First-principles data

free-standing (001) slab of polar orthorhombic (Pca21) ZrO2 with 6 cation layers, polar c axis, -1.5% in-plane biaxial strain, 1 OH⁻ on the P+ face and 1 H⁺ on the P− face per 26 Å² / one-shot HSE06 on r2SCAN+rVV10 orbitals and geometries (remark: not checked against measurements) / surface energy (mean of both faces, relative to the equally strained crystal and free H2O at 0 K): 1.19 J/m2 / energy relative to the bulk monoclinic (P21/c) phase without strain and free H2O at 0 K: 399.9 meV per cation / excess energy of the equally strained parent bulk over the zero-strain bulk monoclinic polymorph (P21/c): 80.7 meV per cation
slab model of the tetragonal HfO2 (100) surface (P42/nmc, free-standing, 8 cation layers), indexed with a = 3.6 Å, b = 3.6 Å, c = 5.2 Å, coverage of 4 H2O per 37 Å² on each surface / LDA on r2SCAN+rVV10 geometries (remark: the same calculation in r2SCAN+rVV10 missed its lab check; it may have no barrier to the lower form; only metastable) / surface energy (mean of both faces, relative to the crystal and free H2O at 0 K): -0.94 J/m2
a free-standing (-111) film of 6 cation layers cut from monoclinic (P21/c) Hf0.5Zr0.5O2, Hf and Zr in alternate planes, 2×1 cell, bare / PBEsol on r2SCAN+rVV10 geometries (remark: not checked against measurements) / surface energy (mean of both faces): 1.13 J/m2 / relative energy with the bulk monoclinic (P21/c) phase set to zero: 257.6 meV per cation / magnitude of the vacuum-level offset between the two faces: 0.01 eV